## NiTeSe₅ in P1, #1
r²SCAN+rVV10 results
V/N: 22.7 Å3/atom

## KLaReTcO₆ in P2₁/m, #11
HSE06 results
V/N: 12.4 Å3/atom

## ScF₃ in P222₁, #17
r2SCAN results
shear elastic modulus: 44 GPa
tensile modulus: 114 GPa

## Ga₃N₂ in Imm2, #44
r2SCAN results
density ρ: 6.18 g/cc
ΔE vs. competing phases: 364 meV/atom
cohesive energy: 3.78 eV per atom
electronic DOS g(E_F): 0.18 per eV per atom

## Co₃CuSb₁₂ in R3̄, #148
r2SCAN results
calculated band gap E_g: 0.00 eV

## AlRuO₄ in I4₁md, #109
HSE06 results
calculated smallest direct band-gap energy E_g,dir: 1.46 eV

## Fe₂Ga₃Al₅ in P2₁, #4
r2SCAN results
formation enthalpy: -0.12 eV per atom

## MgInSe2 in I4/mmm, no spin
r²SCAN+rVV10 results
formation enthalpy: -0.99 eV per atom

## NbF in C2/m, #12
r2SCAN results
density ρ: 6.49 g/cc
ΔE vs. competing phases: 98 meV/atom
cohesive energy: 5.67 eV per atom
electronic DOS g(E_F): 0.23 per eV per atom

## SrGa2GeN4 in P31
r2SCAN results
density ρ: 5.78 g/cc
ΔE vs. competing phases: 128 meV/atom
cohesive energy: 4.38 eV per atom

## Gd₂SnO₄ in Pnma, #62
r²SCAN+rVV10 results
formation enthalpy: -3.06 eV per atom

## SrTe in Cmcm, #63
r²SCAN+rVV10 results
V/N: 35.5 Å3/atom

## Au₂RuO₆ in C2/m, #12
r2SCAN results
calculated band gap E_g: 0.00 eV

## SrLa₂Re₄O₁₂ in Pmm2, #25
HSE06 results
calculated band gap E_g: 2.36 eV

## MnGa3O6 in P1
r²SCAN+U results
density ρ: 6.08 g/cc

## GeReS3 in P21/c
r2SCAN results
V/N: 20.9 Å3/atom

## V(AsO4)F in P212121
r²SCAN+U+rVV10 results
V/N: 13.4 Å3/atom

## CoGa2O5 in C2/m
r²SCAN+U results
calculated band gap E_g: 2.20 eV

## LaVS4 in I41/acd
r²SCAN+rVV10 results
formation enthalpy: -1.56 eV per atom

## CaCrSb in P6̄2m, #189
HSE06 results
calculated band gap E_g: 0.70 eV

## MnHfN₂ in I4₁/amd, #141
r²SCAN+U results
shear elastic modulus: 121 GPa
tensile modulus: 302 GPa

## YbSiBr₆ in P1̄, #2
r²SCAN+rVV10 results
remark: the magnetic order is undecided
total magnetic moment per atom: 0.05 Bohr magnetons per atom

## CoAlB in Imma, #74, non-spin-polarized
r2SCAN results
formation enthalpy: -0.20 eV per atom

## Ni₂AlZr₂N₅ in Cm, #8
r2SCAN results
maximum local magnetic moment: 1.46 μ_B
saturation magnetisation μ_0M_s: 0.00 T
energy of the lowest non-ferromagnetic order relative to the ferromagnetic state: -15 meV per magnetic atom

## Mn7Ge3 in Cmcm
r²SCAN+rVV10 results
V/N: 14.4 Å3/atom

## TiNi in P31m
r2SCAN results
total magnetic moment per atom: 0.20 Bohr magnetons per atom

## CaMo4Au2 in I4/mmm
r2SCAN results
maximum local magnetic moment: 0.96 μ_B
saturation magnetisation μ_0M_s: 0.00 T
absolute spin polarisation at the Fermi level: 0.00 %
energy of the lowest non-ferromagnetic order relative to the ferromagnetic state: -41 meV per magnetic atom

## C14 Laves phase NbFe2 in P63/mmc
r²SCAN+rVV10 results
density ρ: 8.34 g/cc
ΔE vs. competing phases: 1 meV/atom
cohesive energy: 5.57 eV per atom
electronic DOS g(E_F): 0.90 per eV per atom

## CoNi5Ga3GeAs2 in Pmn21
r2SCAN results
density ρ: 8.20 g/cc
cohesive energy: 4.13 eV per atom
electronic DOS g(E_F): 0.291 per eV per atom

## Be₄SnS₄ in I4₁md, #109
r²SCAN+rVV10 results
total magnetic moment per atom: 0.00 Bohr magnetons per atom

## TaMnB2 in Pnma
r2SCAN results
shear elastic modulus: 181 GPa
tensile modulus: 437 GPa

## NaAsN₂ in I4̄2d, #122
AFQMC on cohesion (against r²SCAN) results
cohesive energy correction ΔE_coh from AFQMC: 0.10 eV per atom